Simulation summary

- bond-breaking step RuOF₄* → RuOF₃* + fluorine adatom on ruthenium (0001) with a preadsorbed NH density of 7.9 nm⁻², simulation cell of 1.02 nm² in the surface plane: optB88-vdW//rev-vdW-DF2 (remark: the same calculation in rev-vdW-DF2 missed its lab check on clean surfaces' barriers; the layer rearranges into a higher form than its reference, and a lower one may exist; the barrier may be too high, as the path starts above the reactants' lowest state) forward activation barrier from the adsorbed reactant 0.72 eV
- amorphous In-Ga-Zn oxide (In:Ga:Zn = 1:1:4), O atom (bonded to 1 In, 1 Ga and 2 Zn; 3.63 Å from the defect) at interstitial H (charge -1; as a hydroxyl; nearest metals Ga at 2.4 Å, Ga at 2.6 Å, Ga at 2.6 Å, Zn at 2.7 Å and Zn at 2.8 Å): HSE06 on r2SCAN geometries (remark: such values missed their lab check; a learned potential made the glass; it may ionize in a larger cell; metals trap two of the electrons, and in HSE06 such forms are almost never as stable as charge +1; includes a lasting rearrangement of the glass) oxygen-17 quadrupolar coupling C_Q -2.58 MHz
- BAs (space group F-43m) doped with 5.7×10²⁰ cm⁻³ Mg occupying 1.56% of the B sublattice, periodic dopant array, charge state q = 0, cell fixed to the undoped r2SCAN lattice, local symmetry -43m: r2SCAN meta-GGA (remark: not checked against measurements) average distance from Mg to its nearest neighbors 2.343 Å, displacement of the Mg atom from its ideal lattice site 0.00 Å, mean undoped-host bond length at the substitution site 2.072 Å
- aqueous cleavage of the Si-O bond of Si(OH)2-O in the ring Si(OH)2O(Si(OH)2O)2 (a cluster model of strained SiO2) by water (helped by H3PO4), 3 extra explicit H2O, [etchant] = 1 M, associative pathway: PBE0-D3(BJ)/SMD//B3LYP-D4 (remark: this method missed its lab check) common logarithm of the transition-state theory (TST) rate per bond per second in 1 molar etchant at 25 °C 0.5
- gaseous AlCl2(OH2), name: aquadichloroaluminium: G0W0@ωB97X-D3(BJ)//ωB97X-D3(BJ) (remark: not checked against measurements) binding energy of the occupied level numbered 1 from the HOMO, degenerate sets counted once 8.0 eV, binding energy of the occupied level numbered 2 from the HOMO, degenerate sets counted once 11.4 eV, binding energy of the occupied level numbered 3 from the HOMO, degenerate sets counted once 11.8 eV, binding energy of the occupied level numbered 4 from the HOMO, degenerate sets counted once 11.9 eV, binding energy of the occupied level numbered 5 from the HOMO, degenerate sets counted once 12.1 eV, binding energy of the occupied level numbered 6 from the HOMO, degenerate sets counted once 12.8 eV
- hydroxylated wurtzite ZnO(0001), with 5.6 bridging OH per nm², reaction O-SnCl3* + H2O → O-SnCl2(OH)* + HCl (co-reactant's ligand exchange; following O-H* + SnCl4 → O-SnCl3* + HCl; the grafted Sn is bonded to one O and one OH of the surface), 1.08 nm² cell: r2SCAN+rVV10 (remark: not checked against measurements; the polar slab has an unscreened field) energy of adsorption before reaction, with negative values for bound states -1.43 eV, net reaction energy including product desorption, from separated reactants to separated products 0.63 eV, E_rxn at the most stable site found (separated products vs. separated reactants) 0.21 eV, energy change from separated reactants to products still adsorbed on the surface 0.13 eV, product desorption energy 0.50 eV
- dissociation of adsorbed RuF₃ into adsorbed RuF₂ and F on the Al/Ru-terminated RuAl(110) surface: rev-vdW-DF2 (remark: this method puts whole depositions too far uphill) ΔE_rxn (species adsorbed separately) -0.23 eV
- 4H-SiC in P63mc, Be on Si's site next to vanadium (V, which isn't a vacancy) on Si's site, 4H polytype, charge 0, spin 1/2, on the hexagonal site of Si and the quasi-cubic site of Si, about C1 symmetry, nucleus: V with 4 C at 1.85 to 1.97 Å, part of the defect, 4.45 Å from the atom with the most spin: r2SCAN on HSE06 geometries (remark: transition-metal guests' couplings missed their lab check) A_iso(⁵¹V) 0.29 MHz, b(⁵¹V) (A∥ = a + 2b) 1.74 MHz
- GeSe₂ in non-crystalline form, reaction Ge-Se + HCl → Ge-Cl + H-Se of one molecule with one Ge-Se bond, for one 2.44 Å Ge–Se bond chosen for its low-energy transition state, attacked Ge coordinated by 2 Se, leaving Se by 2 Ge, Ge–Se–Ge angle 94°: r2SCAN+rVV10 (remark: a learned potential made the glass) change in zero-point energy on forming the prereaction complex from the gas-phase molecule and the empty glass 0.03 eV
- alpha-quartz SiO2 in P3221, C on Si's site next to S on O's site, charge +1, spin 1/2, about C1 symmetry: HSE06 hybrid DFT total net spin on carbon atoms 0.00 electrons, total net spin on oxygen atoms 0.12 electrons, total net spin on sulfur atoms 0.88 electrons, total net spin on silicon atoms 0.01 electrons
- amorphous 5:1:6 indium-gallium-zinc oxide, O atom (bonded to 3 In and 1 Zn at 1.96 to 2.25 Å), quenched sample no. 6, free of defects: LAK on r2SCAN geometries (remark: such values missed their lab check; a learned potential made the glass) oxygen-17 quadrupolar coupling C_Q -1.86 MHz
- amorphous 4:1:1 indium-gallium-zinc oxide, In atom (bonded to 6 O; 3.95 Å from the defect) at interstitial H (charge +1; as a hydroxyl; nearest metals Zn at 2.5 Å, In at 2.6 Å, In at 2.6 Å, In at 3.3 Å and Zn at 3.4 Å): r2SCAN meta-GGA (remark: not checked against measurements; a learned potential made the glass; without the cell's charged background, about 0.2 eV higher per unit of positive charge; with the core hole its sign may differ) initial-state In 1s core-level binding energy shift relative to the In average in the defect-free film -0.10 eV, initial-state In 1s core-level binding energy shift relative to the same atom in the defect-free structure -0.05 eV
- HF-mediated Ti–O bond scission in the TiO₂ model cluster Ti(OH)₃-OTi(OH)₃ in water, 4 additional explicit H₂O, etchant at 1 mol L⁻¹, path starting with binding of the new group at the metal center: r2SCAN-D4/SMD//B3LYP-D4 (remark: this method missed its lab check; includes the metal's uptake of water; the metal may hold too few waters; forms with a further bridge, which can be much lower, were left out) Gibbs free energy of association of the separated reactants into the reactant complex at 25 °C -11.4 kJ mol⁻¹, ΔG of TS1 for Ti-F bond formation at 25 °C with respect to the separate reactants 2.2 kJ mol⁻¹, Gibbs free energy change from the separated reactants to the bond-intact intermediate bearing a new non-water ligand on the metal center at 25 °C -48.6 kJ mol⁻¹, G_rel(TS2) at 25 °C (Ti–O bond rupture, isolated reactants = 0) 0.3 kJ mol⁻¹, ΔGPC relative to isolated reactants (T = 25 °C) -5.9 kJ mol⁻¹
- amorphous Al₂O₃ surface at a coverage of 7.2 OH per nm², surface Al atom (bonded to 4 O; 3.0 Å below the adsorbate-free surface's top heavy atom) beside reacted Mo(NtBu)2(NMe2)2 (turned into C12H31MoN4 (with H from the slab, on O)), adsorption density 0.45 nm⁻²: HSE06 ΔSCF on r2SCAN+rVV10 geometries (remark: its lab check passed, but had no case like this; one small patch, and a learned potential made the glass; the surface is metastable, as it has a lower form; other products may be lower) Al 2p3/2 relative binding energy (substrate line set to zero) 0.15 eV
- N-modified Mo(100) (7.6 N nm⁻² added to the bare surface), recoil ejection of N from the surface, N sitting 0.03 Å below the top atom, 4-fold coordinated to substrate Mo, one run after a 7.563 eV kick straight out along the normal, lateral cell area 0.79 nm², 0 K: r2SCAN molecular dynamics perpendicular kinetic energy E⊥ of N at 5.42 fs 6.37 eV, perpendicular kinetic energy E⊥ of N at 11.67 fs 4.10 eV, perpendicular kinetic energy E⊥ of N at 18.35 fs 2.30 eV, perpendicular kinetic energy E⊥ of N at 29.52 fs 1.07 eV, perpendicular kinetic energy E⊥ of N at 44.87 fs 0.59 eV, perpendicular kinetic energy E⊥ of N at 64.52 fs 0.38 eV
- second transition state in the aqueous cleavage of the B-N bond of B(NH2)2-NHB(NH2)2 (a cluster model of boron nitride) by H3PO4, 3 further explicit waters, etchant at 1 mol/L, associative path; at this point: H transfer: ωB97M-V/SMD//B3LYP-D4 bond order (Wiberg) of the B–N linkage to the departing fragment 0.80, net atomic charge of the boron centre from intrinsic atomic orbitals 0.80 e, IAO-derived partial atomic charge on the N being displaced -0.82 e